tin monophosphide (P-3m1) by HSE06 hybrid DFT => calculated energy gap including spin-orbit interaction 0.00 eV